r²SCAN predicts that orthorhombic caesium ruthenate (Cs2RuO4) [#62] has a magnetic moment of 0.00 μB/atom.
r²SCAN, over all directions predicts that triclinic AuPbO2 [#2] has an electron effective mass of 0.42 m_e.
r²SCAN+rVV10 predicts that rhombohedral VNb2TaSe8 [#160] (remark: the magnetic order is undecided) has a magnetic moment of 0.30 μB/atom.
r²SCAN+rVV10 predicts that the (001) surface of LaPdBi2 [P4/nmm] has a surface energy of 0.86 J/m2.
HSEsol predicts that KGe3As3 [Pnma] has a formation energy of -0.23 eV/atom.
HSE06 predicts that tetragonal AgYTe2 [#113] has a theoretical band gap of 1.47 eV.
the study of a defect (r²SCAN+rVV10, against HSE06's band edges) predicts that a B substitutional on Si in monoclinic SiSeS [#14] has a defect's formation energy in mid-gap, under the growth that favours it of 0.44 eV.
r²SCAN gives the (010) face of orthorhombic manganese monoboride (MnB) [#63] (remark: on (010), next to Mn) an energy of H2O's fragments side by side in r2SCAN of -0.43 eV.
r²SCAN predicts that BaPd2SnSb [P21/m] has a density of 8.05 g/cm³, an energy above competing phases of -11 meV/atom, a cohesive energy of 4.04 eV/atom and a states at Fermi level of 0.51 per eV per atom.
r²SCAN+rVV10 predicts that rhombohedral YB [#166] has a volume of 17.1 Å³/atom.
r²SCAN predicts that monoclinic Ba2SiTe4 [#11] has an electronic permittivity by r2SCAN of 6.25.
r²SCAN gives the (010) orthorhombic W3Ti surface [#71] a surface energy of 3.12 J/m2.
r²SCAN+rVV10 gives cubic NbZrSrBaO6 [#216] a formation energy of -3.38 eV/atom.
r²SCAN gives hexagonal Re2Hf [#194] a density of 17.88 g/cm³, an energy above competing phases of -129 meV/atom, a cohesive energy of 7.52 eV/atom and a states at Fermi level of 0.67 per eV per atom.
r²SCAN+rVV10, for its lowest face predicts that monoclinic Sc4SeS4 [#8] has a surface energy of 0.69 J/m² and a work function of 4.27 eV.
r²SCAN disordered spins gives tetragonal MnLa2Sb4 [#115] (transition: Curie) a mean-field Curie temperature from disordered spins of 109 K.
r²SCAN+rVV10 gives PtTl [P63/mmc] a density of 15.53 g/cm³, an energy above competing phases of -29 meV/atom, a cohesive energy of 4.41 eV/atom and a states at Fermi level of 0.31 per eV per atom.
r²SCAN predicts that rhombohedral Nb7TaLi8O24 [#146] has a theoretical band gap of 4.43 eV.
r²SCAN gives tetragonal CrMo8 [#139] a magnetic moment of 0.00 μB/atom.
r²SCAN+rVV10 gives the (312) orthorhombic AlGeP surface [#44] a surface energy of 1.17 J/m2.
r²SCAN predicts that the (30-1) monoclinic BiLu12Sb3O28 surface [#12] has a surface energy of 1.04 J/m2.
r²SCAN+rVV10 gives the (10-13) surface of La4Pt3Te [P63/mmc] a surface energy of 1.11 J/m2.
r²SCAN predicts that the (131) monoclinic Hf6C5 surface [#12] (remark: on (131), O next to Hf, H to C) has an energy of H2O's fragments side by side in r2SCAN of -1.78 eV.
DD-RSH-CAM with spin-orbit coupling predicts that monoclinic Ti4PbCa3O12 [#6] has a theoretical band gap of 3.65 eV.